palladium platinum silicide (Pd4Pt4Si) (space group No. 8) / DFT-PBEsol / mean atomic volume: 14.5 Å³ per atom
Sc6Ru4Ir intermetallic (space group No. 44) / MACE-MPA-0 (machine-learned potential) / mean atomic volume: 17.9 Å³ per atom
manganese iron aluminum boride (MnFeAlB2) (space group No. 12) / SevenNet-l3i5 (machine-learned potential) / mean atomic volume: 9.1 Å³ per atom
La2FeSnO6 (space group R-3) / PET-OMat-S (machine-learned potential) (remark: not the ground state) / mean atomic volume: 13.6 Å³ per atom